Calculated properties

Calculations on a Zn atom (bonded to 4 O at 1.89 to 2.09 Å) in amorphous InGaZnO4 with a low mass density of 4.75 g cm⁻³ (no defects, quench #7) with r2SCAN with semicore states (remark: such values missed their lab check; a learned potential made the glass) yield a quadrupole coupling C_Q of ⁶⁷Zn of 25.4 MHz.
Calculations on a Zn atom (bonded to 5 O at 1.94 to 2.47 Å) in amorphous InGaZnO_x (In/Ga/Zn molar ratio 2/1/2) (no defects, quench #1) with HSE06 on r2SCAN geometries (remark: such values missed their lab check; a learned potential made the glass) yield a quadrupole coupling C_Q of ⁶⁷Zn of 43.7 MHz.
Calculations on a Zn atom (bonded to 4 O; 3.41 Å from the defect) at an O vacancy holding two H (charge +2; as one H on metal and a hydroxyl; the missing O was bonded to 2 In and 2 Zn; nearest metals Zn at 1.8 Å, Zn at 2.3 Å, In at 2.5 Å, In at 2.6 Å and Zn at 2.8 Å) in amorphous indium zinc oxide with an atomic In:Zn ratio of 1:3 with r2SCAN (remark: such values missed their lab check; a learned potential made the glass) yield a quadrupole coupling C_Q of ⁶⁷Zn of 35.5 MHz and a field-gradient asymmetry η of 0.63.
With r2SCAN, we obtain for a Zn atom (bonded to 5 O; to 4 O without the defect; 1.73 Å from the defect) at an O vacancy (charge +2; the missing O was bonded to 4 Zn; nearest metals Zn at 1.7 Å, Zn at 2.1 Å, Zn at 2.9 Å, Zn at 2.9 Å and Zn at 3.0 Å) in amorphous indium zinc oxide with an atomic In:Zn ratio of 1:5 (remark: such values missed their lab check; a learned potential made the glass) a quadrupole coupling C_Q of ⁶⁷Zn of 9.0 MHz and a field-gradient asymmetry η of 0.40.
Calculations on a Zn atom (neighbours O at 1.89, 1.90, 1.98 and 2.37 Å; nearest metal Zn at 2.81 Å; 2.37 Å from the defect) at interstitial H (charge +1; as a hydroxyl; nearest metals Zn at 2.4 Å, Zn at 2.6 Å, In at 2.6 Å, In at 2.8 Å and In at 3.0 Å) in amorphous In-Zn oxide (In:Zn = 1:1) with r2SCAN (remark: such values missed their lab check; a learned potential made the glass) yield a quadrupole coupling C_Q of ⁶⁷Zn of 39.1 MHz and a field-gradient asymmetry η of 0.43.
With r2SCAN, we obtain for a Zn atom (neighbours O at 1.96, 1.99 and 2.02 Å; H at 1.70 Å; nearest metal Zn at 2.80 Å; 1.7 Å from the defect) at interstitial H (charge -1; as H on metal; nearest metals Zn at 1.7 Å, Zn at 1.8 Å, Zn at 2.6 Å, Zn at 3.3 Å and Zn at 3.3 Å) in amorphous gallium zinc oxide with an atomic Ga:Zn ratio of 1:5 (remark: such values missed their lab check; a learned potential made the glass; usually not the lowest form at this charge) a quadrupole coupling C_Q of ⁶⁷Zn of -10.1 MHz and a field-gradient asymmetry η of 0.65.
Calculations on a Zn atom (bonded to 4 O; 3.94 Å from the defect) at interstitial H (charge -1; as a hydroxyl; nearest metals Zn at 2.5 Å, Zn at 2.6 Å, In at 2.7 Å, In at 2.8 Å and Zn at 2.9 Å) in amorphous In-Ga-Zn oxide (In:Ga:Zn = 1:1:4) with HSE06 on r2SCAN geometries (remark: such values missed their lab check; a learned potential made the glass; it may ionize in a larger cell; metals trap two of the electrons, and in HSE06 such forms are almost never as stable as charge +1) yield a quadrupole coupling C_Q of ⁶⁷Zn of -25.4 MHz.
With HSE06 on r2SCAN geometries, we obtain for a Zn atom (bonded to 4 O; to 3 O without the defect; 3.18 Å from the defect) at an O vacancy (charge 0; the missing O was bonded to 2 Ga and 1 Zn; nearest metals Ga at 1.4 Å, Ga at 1.4 Å, Zn at 2.1 Å, In at 3.1 Å and Zn at 3.2 Å) in amorphous In-Ga-Zn oxide (In:Ga:Zn = 1:1:2) (remark: such values missed their lab check; a learned potential made the glass) a quadrupole coupling C_Q of ⁶⁷Zn of -32.2 MHz.
Calculations on a Zn atom (bonded to 4 O and 1 H; to 5 O without the defect; 2.07 Å from the defect) at an O vacancy holding one H (charge +1; as H on metal; the missing O was bonded to 1 In, 1 Ga and 1 Zn; nearest metals Ga at 1.7 Å, Zn at 2.1 Å, In at 2.1 Å, In at 3.6 Å and In at 3.8 Å) in amorphous InGaZnO_x (In/Ga/Zn molar ratio 2/1/1) with LAK on r2SCAN geometries (remark: such values missed their lab check; a learned potential made the glass) yield a quadrupole coupling C_Q of ⁶⁷Zn of -16.6 MHz.
With HSE06 on r2SCAN geometries, we obtain for a Zn atom (bonded to 4 O at 1.98 to 2.04 Å) in amorphous In-Ga-Zn oxide (In:Ga:Zn = 5:1:3) (defect-free, quenched sample 3) (remark: such values missed their lab check; a learned potential made the glass) a quadrupole coupling C_Q of ⁶⁷Zn of 25.1 MHz.
With r2SCAN, we obtain for a Zn atom (bonded to 5 O; 3.86 Å from the defect) at interstitial H (charge +1; as a hydroxyl; nearest metals Zn at 2.3 Å, Zn at 2.5 Å, Zn at 2.5 Å, In at 2.6 Å and In at 2.7 Å) in amorphous In-Ga-Zn oxide (In:Ga:Zn = 3:1:2) (remark: such values missed their lab check; a learned potential made the glass) a quadrupole coupling C_Q of ⁶⁷Zn of -28.0 MHz and a field-gradient asymmetry η of 0.35.
Calculations on a Zn atom (bonded to 4 O at 1.88 to 2.27 Å) in amorphous InGaZnO_x (In/Ga/Zn molar ratio 1/3/2) (no defects, quench #2) with r2SCAN (remark: such values missed their lab check; a learned potential made the glass) yield a quadrupole coupling C_Q of ⁶⁷Zn of 49.6 MHz and a field-gradient asymmetry η of 0.38.
With HSE06 on r2SCAN geometries, we obtain for a Zn atom (with a share of the trapped electrons; neighbours O at 1.89, 1.98 and 2.04 Å; nearest metal Ga at 2.38 Å; 3.44 Å from the defect) at an O vacancy holding one H (charge -1; as H on metal; the missing O was bonded to 1 In, 2 Ga and 1 Zn; nearest metals Zn at 1.8 Å, In at 2.2 Å, Ga at 2.4 Å, Ga at 3.1 Å and Zn at 3.4 Å) in amorphous InGaZnO_x (In/Ga/Zn molar ratio 1/2/1) (remark: such values missed their lab check; a learned potential made the glass; it may ionize in a larger cell; metals trap two of the electrons, and in HSE06 such forms are almost never as stable as charge +1) a quadrupole coupling C_Q of ⁶⁷Zn of 19.0 MHz and a field-gradient asymmetry η of 0.50.
Calculations on a Zn atom (bonded to 4 O; to 5 O without the defect; 3.75 Å from the defect) at interstitial H (charge -1; as a hydroxyl; nearest metals Zn at 2.4 Å, In at 2.6 Å, In at 2.8 Å, In at 2.9 Å and In at 3.1 Å) in amorphous InGaZnO_x (In/Ga/Zn molar ratio 5/1/6) with HSE06 on r2SCAN geometries (remark: such values missed their lab check; a learned potential made the glass; metals trap two of the electrons, and in HSE06 such forms are almost never as stable as charge +1; includes a lasting rearrangement of the glass) yield a quadrupole coupling C_Q of ⁶⁷Zn of 23.1 MHz.
With LAK on r2SCAN geometries, we obtain for a Zn atom (bonded to 4 O; 2.40 Å from the defect) at interstitial H (charge -1; as a hydroxyl; nearest metals Zn at 2.4 Å, Zn at 2.4 Å, In at 2.6 Å, Zn at 2.7 Å and Zn at 2.7 Å) in amorphous InGaZnO_x (In/Ga/Zn molar ratio 1/3/6) (remark: such values missed their lab check; a learned potential made the glass; metals trap two of the electrons, and in HSE06 such forms are almost never as stable as charge +1) a quadrupole coupling C_Q of ⁶⁷Zn of 25.5 MHz.
With r2SCAN with semicore states, we obtain for a Zn atom (bonded to 4 O at 1.93 to 2.00 Å) in amorphous gallium zinc oxide with an atomic Ga:Zn ratio of 1:1 (no defects, quench #1) (remark: such values missed their lab check; a learned potential made the glass; the sign means little, as η is near 1) a quadrupole coupling C_Q of ⁶⁷Zn of -7.6 MHz.
Calculations on a Zn atom (bonded to 4 O at 1.94 to 2.13 Å) in amorphous Ga-Zn oxide (Ga:Zn = 1:2) (defect-free, quenched sample 2) with r2SCAN with semicore states (remark: such values missed their lab check; a learned potential made the glass) yield a quadrupole coupling C_Q of ⁶⁷Zn of 32.8 MHz.
Calculations on a Zn atom (bonded to 4 O; 3.42 Å from the defect) at interstitial H (charge -1; as a hydroxyl; nearest metals In at 2.7 Å, In at 2.8 Å, In at 2.9 Å, Ga at 2.9 Å and Zn at 3.1 Å) in amorphous InGaZnO_x (In/Ga/Zn molar ratio 3/1/1) with LAK on r2SCAN geometries (remark: such values missed their lab check; a learned potential made the glass; it may ionize in a larger cell; metals trap two of the electrons, and in HSE06 such forms are almost never as stable as charge +1; includes a lasting rearrangement of the glass) yield a quadrupole coupling C_Q of ⁶⁷Zn of 34.7 MHz.
With r2SCAN, we obtain for a Zn atom (neighbours O at 1.88, 1.90 and 1.90 Å; nearest metal Zn at 2.83 Å; 2.55 Å from the defect) at an O vacancy (charge +2; the missing O was bonded to 3 In and 1 Zn; nearest metals In at 2.3 Å, Zn at 2.5 Å, In at 2.7 Å, In at 3.2 Å and In at 3.3 Å) in amorphous In-Zn oxide (In:Zn = 1:2) (remark: such values missed their lab check; a learned potential made the glass) a quadrupole coupling C_Q of ⁶⁷Zn of 55.5 MHz and a field-gradient asymmetry η of 0.17.
With r2SCAN, we obtain for a Zn atom (bonded to 4 O; 3.14 Å from the defect) at interstitial H (charge +1; as a hydroxyl; nearest metals In at 2.6 Å, In at 2.8 Å, In at 2.9 Å, In at 3.0 Å and Ga at 3.1 Å) in amorphous InGaZnO_x (In/Ga/Zn molar ratio 2/2/1) (remark: such values missed their lab check; a learned potential made the glass) a quadrupole coupling C_Q of ⁶⁷Zn of 25.0 MHz and a field-gradient asymmetry η of 0.73.